First-principles data

B2 cobalt monosilicide by PBEsol+DMFT => largest lasting moment of a d shell in the paramagnet 0.258 μB, largest instantaneous moment of a d shell 1.314 μB
LaCrAs₂, film with its surfaces parallel to the (11-20) planes, about 8 Å thick, orientation given in the ordered crystal's axes, with samarium in place of the outermost lanthanum by PBEsol+DMFT => largest lasting moment of a d shell in the paramagnet 3.617 μB, largest instantaneous moment of a d shell 3.818 μB
monoclinic AlNbO4 [C2/m] by PBEsol+DMFT => largest lasting moment of a d shell in the paramagnet 0.042 μB, largest instantaneous moment of a d shell 1.371 μB
Ta₂WVS₈ [Pmm2] by PBEsol+DMFT => largest lasting moment of a d shell in the paramagnet 1.007 μB, largest instantaneous moment of a d shell 2.001 μB